Computed values

With BLYP, we obtain for tetragonal Ta₃In (110) (P4/mmm) (4.8 Å film) (remark: doubtful) a N(E) within ~0.2 eV of E_F of 1.188 states/eV per atom.
Calculations on monoclinic In₁₅Ga₉Te₁₂As₂Se₁₀ (Cm) (close pair) with HSE06+D3(BJ) (remark: doubtful: it includes the strain energy of another functional's geometry) yield a pair interaction energy (negative = attractive) of -0.395 eV.
Calculations on a neutral Mg vacancy defect in cubic MgScPdNi (F-43m) (32-atom cell) with LDA yield a N(E) within ~0.4 eV of E_F of 0.622 states/eV per atom.
Calculations on Mg replacing Tl in monoclinic Tl₂Hg₃Se₄ (C2/c) (1 in 8) with HSE06 (remark: doubtful: it includes the strain energy of another functional's geometry) yield a ΔE_sub of -0.4 eV.
With HSE06, we obtain for tetragonal La₂Ta₂O₅Se₂ (I4/mmm) a calculated VBM–CBM gap of 0.0 eV.
With HSEsol, we obtain for the (001) surface of W2Cr (I4/mmm) (13.7 Å film) a work function φ of 4.3 eV.
With r²SCAN+rVV10, we obtain for monoclinic Hg₃ZnS₄ (Cm) an atomic volume of 24 A^3/atom.
Calculations on trigonal Mg₆Ir₂Ag (0001) (P-3m1) (8.5 Å film) with r²SCAN+rVV10 (remark: doubtful: it includes the strain energy of another functional's geometry) yield an E_surf of 1.2 J/m^2.
With HSE06, we obtain for ZnCdW2Se8 (P2) (remark: doubtful: it includes the strain energy of another functional's geometry) a formation energy per atom of -0.2 eV atom⁻¹.
Calculations on Zn replacing Ru in WC-type RuB (5.56% Zn) with HSE06 yield a N(E) within ~0.4 eV of E_F of 0.201 states/eV per atom.
Calculations on B2 UAs (110) (14.6 Å film) with LDA (remark: doubtful: it includes the strain energy of another functional's geometry) yield an E_surf of 1.3 J/m^2.
Calculations on a neutral Cl vacancy in Mn2SCl2 (C2/m) (30-atom cell) with rVV10 (remark: doubtful) yield a net magnetic moment of the simulation cell (spin only) of 0.260 μ_B and a maximum spin magnetic moment on a single atom of 4.292 μ_B.
Calculations on Te replacing Cu (site 1 of 2) in enargite-type Cu₃PS₄ (1 in 12) with PBEsol (remark: doubtful) yield a calculated largest energy gap near the Fermi level of 0.259 eV.
Calculations on Ge substituting for Al (site 3 of 4) in Al4NP3 (Cm) (1 in 16) with PET-OMat-S (machine-learned potential) yield a ΔE_sub of 1.7 eV.
With MS1, we obtain for tetragonal CrPd₄ (001) (I4/m) (3.9 Å film) (remark: not the ground state) a calculated VBM–CBM gap of 0.0 eV.
With r²SCAN, we obtain for As replacing Sn in hexagonal Zr₅Sn₃Si (P6₃/mcm) (1 in 12) a N(E) within ~0.4 eV of E_F of 0.518 states/eV per atom.
With HSE06, we obtain for cubic ScAgZnAl (110) (F-43m) (4.5 Å film) a N(E) within ~0.2 eV of E_F of 0.663 states/eV per atom.
With r²SCAN, we obtain for a neutral Hf vacancy (site 2 of 2) in Hf2CSn (R3m) (28-atom cell, from the pure elements) a formation energy of 4.0 eV.
Calculations on tetragonal CoPtNi₂Al₂ (110) (P4mm) (6.0 Å film) with SOGGA yield a calculated VBM–CBM gap of 0.0 eV.
With TM, we obtain for Co replacing vanadium in beta-Zn₂V₂O₇ (25% Co) a calculated largest energy gap near the Fermi level of 0.982 eV and a calculated HOMO-LUMO gap of 0.982 eV.
With HSE06, we obtain for cubic CmO₂ (111) (Fm-3m) (9.3 Å film) (remark: doubtful: it includes the strain energy of another functional's geometry) an E_surf of 0.6 J/m^2.
Calculations on a neutral Zn vacancy defect (site 1 of 3) in triclinic CdZn₃Te₄ (P1) (32-atom cell, from the pure elements) with WC (remark: doubtful: it includes the strain energy of another functional's geometry) yield a formation energy of 2.4 eV.
Calculations on tetragonal Li₃Hg₂In₃Se₈ (P-4) with vdW-DF2 yield a formation energy per atom of -0.8 eV atom⁻¹.
With EAM (force field), we obtain for orthorhombic Ti₂WNi (Cmmm) a G_H of 64.85 GPa, an isotropic Young's modulus in the Voigt–Reuss–Hill (VRH) scheme of 171.7 GPa, a C11 of 227.1 GPa, a C12 of 131.7 GPa, a C13 of 140.4 GPa and a C33 of 188.9 GPa.